First-principles data

bromine–osmium neutral-atom pair in isolation, spin treatment: unrestricted, state: lowest found
functional: scalar-relativistic Hartree-Fock
remark: unlike r2SCAN's
number of excess majority-spin electrons at a distance of 1.1 Å: 3
number of excess majority-spin electrons at a distance of 1.4 Å: 3
number of excess majority-spin electrons at a distance of 2 Å: 5
number of excess majority-spin electrons at a distance of 2.2 Å: 5

bromine–cadmium neutral-atom pair in isolation, spin treatment: unrestricted, state: lowest found
functional: scalar-relativistic r²SCAN
remark: spin-contaminated, so the true ground state's may differ
number of excess majority-spin electrons at a distance of 0.4 Å: 1
number of excess majority-spin electrons at a distance of 0.45 Å: 1
number of excess majority-spin electrons at a distance of 0.5 Å: 1

an isolated pair of neutral Ba and Hf atoms, lowest electronic state found, spin-unrestricted
functional: scalar-relativistic PBE0
remark: unlike r2SCAN's
number of excess majority-spin electrons at a distance of 0.6 Å: 2
number of excess majority-spin electrons at a distance of 0.7 Å: 2
number of excess majority-spin electrons at a distance of 2 Å: 0.00
number of excess majority-spin electrons at a distance of 2.2 Å: 0.00
number of excess majority-spin electrons at a distance of 2.4 Å: 0.00

technetium–cadmium neutral-atom pair in isolation, spin treatment: unrestricted, state: lowest found
functional: scalar-relativistic LDA
remark: unlike r2SCAN's
number of excess majority-spin electrons at a distance of 0.8 Å: 1
number of excess majority-spin electrons at a distance of 1.3 Å: 1
number of excess majority-spin electrons at a distance of 1.6 Å: 1
number of excess majority-spin electrons at a distance of 2.2 Å: 3

cobalt–zirconium neutral-atom pair in isolation, spin treatment: unrestricted, state: lowest found
functional: scalar-relativistic r²SCAN
number of excess majority-spin electrons at a distance of 0.6 Å: 3
number of excess majority-spin electrons at a distance of 0.7 Å: 1
number of excess majority-spin electrons at a distance of 0.8 Å: 1
number of excess majority-spin electrons at a distance of 0.9 Å: 1
number of excess majority-spin electrons at a distance of 1 Å: 1
number of excess majority-spin electrons at a distance of 1.4 Å: 1

magnesium–molybdenum neutral-atom pair in isolation, spin treatment: unrestricted, state: lowest found
functional: scalar-relativistic r²SCAN
number of excess majority-spin electrons at a distance of 0.25 Å: 0.00
number of excess majority-spin electrons at a distance of 0.3 Å: 0.00
number of excess majority-spin electrons at a distance of 0.35 Å: 0.00
number of excess majority-spin electrons at a distance of 0.4 Å: 0.00
number of excess majority-spin electrons at a distance of 0.45 Å: 2
number of excess majority-spin electrons at a distance of 0.8 Å: 2

an isolated pair of neutral Mg and Ge atoms, lowest electronic state found, spin-unrestricted
functional: scalar-relativistic r²SCAN
number of excess majority-spin electrons at a distance of 1.8 Å: 2
number of excess majority-spin electrons at a distance of 2 Å: 2
number of excess majority-spin electrons at a distance of 2.2 Å: 2
number of excess majority-spin electrons at a distance of 2.4 Å: 2

an isolated pair of neutral He and Ar atoms, lowest electronic state found, spin-unrestricted
functional: scalar-relativistic MP2
remark: unlike r2SCAN's
number of excess majority-spin electrons at a distance of 0.125 Å: 2

an isolated pair of neutral Ne and Ag atoms, lowest electronic state found, spin-unrestricted
functional: scalar-relativistic r²SCAN
number of excess majority-spin electrons at a distance of 1.8 Å: 1
number of excess majority-spin electrons at a distance of 2 Å: 1
number of excess majority-spin electrons at a distance of 2.2 Å: 1
number of excess majority-spin electrons at a distance of 2.4 Å: 1
number of excess majority-spin electrons at a distance of 2.6 Å: 1
number of excess majority-spin electrons at a distance of 2.8 Å: 1

an isolated pair of neutral Sr and Nb atoms, lowest electronic state found, spin-unrestricted
functional: scalar-relativistic LDA
remark: unlike r2SCAN's
number of excess majority-spin electrons at a distance of 1.8 Å: 1
number of excess majority-spin electrons at a distance of 2 Å: 1

an isolated pair of neutral Na and Te atoms, lowest electronic state found, spin-unrestricted
functional: scalar-relativistic r²SCAN
number of excess majority-spin electrons at a distance of 1.3 Å: 1
number of excess majority-spin electrons at a distance of 1.4 Å: 1
number of excess majority-spin electrons at a distance of 1.5 Å: 1
number of excess majority-spin electrons at a distance of 1.6 Å: 1
number of excess majority-spin electrons at a distance of 1.8 Å: 1
number of excess majority-spin electrons at a distance of 2 Å: 1

iodine–xenon neutral-atom pair in isolation, spin treatment: unrestricted, state: lowest found
functional: scalar-relativistic r²SCAN
number of excess majority-spin electrons at a distance of 2.8 Å: 1
number of excess majority-spin electrons at a distance of 3 Å: 1
number of excess majority-spin electrons at a distance of 3.25 Å: 1
number of excess majority-spin electrons at a distance of 3.5 Å: 1

oxygen–gallium neutral-atom pair in isolation, spin treatment: unrestricted, state: lowest found
functional: scalar-relativistic r²SCAN
number of excess majority-spin electrons at a distance of 1.5 Å: 1

an isolated pair of neutral Ca and Ba atoms, lowest electronic state found, spin-unrestricted
functional: scalar-relativistic PBE0
remark: unlike r2SCAN's
number of excess majority-spin electrons at a distance of 0.35 Å: 4
number of excess majority-spin electrons at a distance of 1 Å: 2
number of excess majority-spin electrons at a distance of 3.25 Å: 0.00

cobalt–rhenium neutral-atom pair in isolation, spin treatment: unrestricted, state: lowest found
functional: scalar-relativistic MP2
remark: less sure, as one determinant describes the pair poorly; unlike r2SCAN's
number of excess majority-spin electrons at a distance of 1.6 Å: 2
number of excess majority-spin electrons at a distance of 2 Å: 8

isolated neutral Cl–Cl atom pair, spin treatment: unrestricted, state: lowest found
functional: scalar-relativistic Hartree-Fock
remark: unlike r2SCAN's
number of excess majority-spin electrons at a distance of 0.3 Å: 0.00

phosphorus–copper neutral-atom pair in isolation, spin treatment: unrestricted, state: lowest found
functional: scalar-relativistic MP2
remark: unlike r2SCAN's
number of excess majority-spin electrons at a distance of 0.8 Å: 0.00

cobalt–lanthanum neutral-atom pair in isolation, spin treatment: unrestricted, state: lowest found
functional: scalar-relativistic MP2
remark: unlike r2SCAN's
number of excess majority-spin electrons at a distance of 0.6 Å: 2

an isolated pair of neutral Kr and Sr atoms, lowest electronic state found, spin-unrestricted
functional: scalar-relativistic PBE0
remark: unlike r2SCAN's
number of excess majority-spin electrons at a distance of 1.3 Å: 2

rhodium–xenon neutral-atom pair in isolation, spin treatment: unrestricted, state: lowest found
functional: scalar-relativistic r²SCAN
number of excess majority-spin electrons at a distance of 2.4 Å: 1
number of excess majority-spin electrons at a distance of 2.6 Å: 1

krypton–antimony neutral-atom pair in isolation, spin treatment: unrestricted, state: lowest found
functional: scalar-relativistic LDA
remark: unlike r2SCAN's
number of excess majority-spin electrons at a distance of 0.4 Å: 1
number of excess majority-spin electrons at a distance of 0.7 Å: 1
number of excess majority-spin electrons at a distance of 2.6 Å: 1

molybdenum–iridium neutral-atom pair in isolation, spin treatment: unrestricted, state: lowest found
functional: scalar-relativistic MP2
remark: unlike r2SCAN's
number of excess majority-spin electrons at a distance of 0.45 Å: 5
number of excess majority-spin electrons at a distance of 1.8 Å: 1
number of excess majority-spin electrons at a distance of 2 Å: 1

strontium–lutetium neutral-atom pair in isolation, spin treatment: unrestricted, state: lowest found
functional: scalar-relativistic r²SCAN
number of excess majority-spin electrons at a distance of 1.4 Å: 3
number of excess majority-spin electrons at a distance of 1.5 Å: 3
number of excess majority-spin electrons at a distance of 1.6 Å: 3
number of excess majority-spin electrons at a distance of 1.8 Å: 3
number of excess majority-spin electrons at a distance of 2 Å: 3
number of excess majority-spin electrons at a distance of 2.2 Å: 3

an isolated pair of neutral V and I atoms, lowest electronic state found, spin-unrestricted
functional: scalar-relativistic r²SCAN
number of excess majority-spin electrons at a distance of 0.9 Å: 2
number of excess majority-spin electrons at a distance of 1 Å: 2
number of excess majority-spin electrons at a distance of 1.1 Å: 4
number of excess majority-spin electrons at a distance of 1.2 Å: 4
number of excess majority-spin electrons at a distance of 1.3 Å: 6
number of excess majority-spin electrons at a distance of 1.4 Å: 4